| Compound | Space group | Case | Method | Remark | Result |
|---|---|---|---|---|---|
| orthorhombic intermetallic CrFeAl4 | Cmmm | - | revTPSS | - | formation energy per atom -0.16 eV/atom |
| monoclinic ordered Sn0.5Si0.5Te | Cm | - | r2SCAN+rVV10 | - | formation energy per atom 0.00 eV/atom |
| CsTiO(NO3)3 | P21 | - | r2SCAN+rVV10 | - | magnetization M 0.00 μ_B/atom |
| V3RhN | Pm-3m | - | r2SCAN meta-GGA | - | volume-normalized absorption cross-section of a small spherical particle in water, averaged over λ = 400–700 nm 10.7 μm² per μm³ |
| tetragonal magnesium bismuth iodide (Mg2BiI) | I-42d | - | HSE06 hybrid DFT | - | calculated band gap 1.51 eV |
| tetragonal magnesium zinc beryllium telluride (MgZn3Be4Te8) | P-4 | (103) slab | r2SCAN meta-GGA | - | surface formation energy 0.50 J/m^2 |
| trigonal Sc3B3N | P-3m1 | (0001) slab | r2SCAN meta-GGA | - | surface formation energy 1.63 J/m^2 |
| monoclinic calcium metavanadate (CaV2O6) | C2/m | temperature: 300 | r2SCAN+U | - | lattice thermal conductivity along the c axis at 300 K (BTE, r2SCAN+U) 3.27 W/m·K |
| orthorhombic RbKHfTaON3 | Pbca | - | r2SCAN meta-GGA | - | volume per atom 19.0 Å^3/atom |
| rhombohedral LaFe6Ni2TlSb24 | R-3 | - | r2SCAN meta-GGA | - | magnetization M 0.00 μ_B/atom |
| langbeinite sulfate of potash magnesia | - | (110) slab | r2SCAN meta-GGA | may be polar | surface formation energy 0.78 J/m^2 |
| monoclinic Cs4Hg3ZnGa4Te12 | C2/c | temperature: 300 | r2SCAN meta-GGA | - | c-axis κ_lat at 300 K from first-principles Boltzmann transport (r²SCAN) 0.19 W/m·K |
| orthorhombic vanadium dioxychloride (VO2Cl) | Pnma | - | r2SCAN+rVV10 | - | magnetization M 0.00 μ_B/atom |
| cubic calcium palladium selenide (CaPd3Se4) | Pm-3n | - | r2SCAN meta-GGA | - | bulk modulus B 88 GPa |
| SiTeSe | I212121 | (101) surface | r2SCAN+rVV10 | - | surface formation energy 0.62 J/m^2 |
| orthorhombic bismuth copper telluride (BiCuTe2) | Pnma | - | HSE06+D3 | - | calculated band gap 0.79 eV |
| orthorhombic magnesium nickel boride (MgNi3B2) | Cccm | - | phonons alone in r2SCAN, at 300 K | - | electronic mean free path ℓ at T = 300 K calculated with r²SCAN 8.6 nm |
| hexagonal Zr2B2C | P6_3/mmc | - | r2SCAN meta-GGA | - | bulk modulus B 233 GPa |
| Be12SiB6 | Cm | - | r2SCAN meta-GGA | - | visible light transmission (VLT) at 10 nm film thickness 85 %; Q_LSP (−ε′/ε″) at 633 nm 1.64; reflectivity at 633 nm 65 %; difference in reflectivity between polarization directions at a wavelength of 633 nm 8 points; a* − b* 37 |
| TbBiV2W2O12 | P21 | - | r2SCAN+U | 4f levels left out | calculated Eg (direct) 1.29 eV |
| monoclinic thorium tellurite (Th(TeO3)2) | P2_1/c | - | r2SCAN+rVV10 | - | magnetization M 0.00 μ_B/atom |
| orthorhombic copper beryllium oxide (Cu2BeO3) | Pmmn | - | r2SCAN+U+rVV10 | - | volume per atom 9.5 Å^3/atom |
| orthorhombic scandium iridium silicide (ScIrSi) | Pnma | - | r2SCAN meta-GGA | - | volume per atom 15.9 Å^3/atom |
| rhombohedral magnesium copper arsenide (MgCu4As2) | R-3m | - | r2SCAN meta-GGA | - | root-mean-square Fermi speed ⟨v_F²⟩^(1/2) 6.32 10⁵ m/s; ωp (E ∥ a) 3.68 eV; ωp (E ∥ b) 3.68 eV; Drude plasma frequency for E ∥ c 3.97 eV |
| CuCo2O4 | I41/amd | - | r2SCAN+U | with a line 82% as strong at 579 cm⁻¹ | position of the strongest IR band 654 cm⁻¹ |
| monoclinic Sc4Te4Se | C2/m | (31-2) slab | r2SCAN+rVV10 | - | surface formation energy 0.53 J/m^2 |
| stannite-type copper magnesium tin sulfide | - | - | r2SCAN meta-GGA | - | volume per atom 20.6 Å^3/atom |
| Mn2Fe3Ga3 | Cmmm | - | r2SCAN meta-GGA | - | largest atomic magnetic moment 3.05 μB; magnetisation μ0M 1.48 T; abs((N_↑ − N_↓)/(N_↑ + N_↓)) at EF 16 %; energetic preference for ferromagnetism over the lowest-lying alternative ordering 47 meV per magnetic atom |
| trigonal Mn3Al3Si2N8 | P3m1 | - | r2SCAN meta-GGA | - | modulus of elasticity in shear 102 GPa; elastic modulus (E) 259 GPa |
| monoclinic holmium niobium oxide (HoNb3O6) | Cm | ISPIN = 1 | r2SCAN meta-GGA | - | bulk modulus B 175 GPa |
| Cs4Cu2BiP | Amm2 | - | r2SCAN meta-GGA | - | modulus of elasticity in shear 6 GPa; elastic modulus (E) 15 GPa |
| monoclinic yttrium tritelluride (YTe3) | P2_1/m | - | r2SCAN+rVV10 | - | degree of current spin polarization (negative when minority-spin dominated) 0.00 %; root-mean-square Fermi speed ⟨v_F²⟩^(1/2) 4.31 10⁵ m/s; minimum directional plasma frequency 0.99 eV; ρλ product 32.4 10⁻¹⁶ Ω m²; ρλ along the best axis 13.5 10⁻¹⁶ Ω m²; resistivity × electron MFP, worst axis 185.8 10⁻¹⁶ Ω m² |